formula  system  functional  remark  result
atomic H adsorbed on α-quartz SiO2(0001) with 9.7 geminal silanols per nm²  coverage 0.70 per nm²  r²SCAN+rVV10  -  Bader charge on the adsorbate (net, positive for electron loss) 0.01 e; vacuum level shift upon adsorption 0.00 eV; adsorbate spin magnetic moment from Hirshfeld partitioning (absolute value) 0.87 μ_B
Ru(tmm) adsorbed on Ru(10-11)  tmm: trimethylenemethane  rev-vdW-DF2  -  Bader charge on the adsorbate (net) -0.36 e; ΔΦ upon adsorption (1 adsorbate per 0.93 nm²) -0.78 eV; largest harmonic frequency of the adsorbed species 3032 cm⁻¹
BH2 on Mo(110) with 10.7 preadsorbed F atoms per nm²  1.12 nm² cell  rev-vdW-DF2  the layer rearranges into a higher form than its reference, and a lower one may exist; the layer has a lower arrangement that the search missed  Bader charge on the adsorbate (net) -0.62 e; ΔΦ (after minus before adsorption) 0.24 eV; largest harmonic frequency of the adsorbed species 2369 cm⁻¹
GeH4 on clean Si(100)-p(2×2) with buckled dimers  coverage 0.85 per nm², intact  r²SCAN+rVV10  at best metastable, as a reacted form is lower in r2SCAN+rVV10  Bader charge on the adsorbate (net, positive for electron loss) -0.01 e; vacuum level shift upon adsorption -0.48 eV
HCOOH adsorbed on the clean Cu(111) surface  coverage 1.14 per nm², intact  r²SCAN+rVV10  -  Bader charge on the adsorbate (net, positive for electron loss) -0.05 e; change in surface work function due to the adsorbate -0.72 eV
MoO2(NH2)Br adsorbed on the Mo/N-terminated (001) surface of β-Mo2N  -  rev-vdW-DF2  -  Bader charge on the adsorbate (net) -1.41 e; ΔΦ upon adsorption (1 adsorbate per 1.08 nm²) 0.18 eV; largest harmonic frequency of the adsorbed species 3448 cm⁻¹
(CH3)2NNH2 adsorbed on Rh(111) precovered with 6.0 N per nm²  1.01 nm² cell  rev-vdW-DF2  the layer has a lower arrangement that the search missed  Bader charge on the adsorbate (net) 0.37 e; ΔΦ (after minus before adsorption) -1.68 eV; largest harmonic frequency of the adsorbed species 3350 cm⁻¹
adsorbed HCOO on Ir(211)  -  rev-vdW-DF2  -  Bader charge on the adsorbate (net) -0.50 e; ΔΦ upon adsorption (1 adsorbate per 1.09 nm²) -0.41 eV; largest harmonic frequency of the adsorbed species 2990 cm⁻¹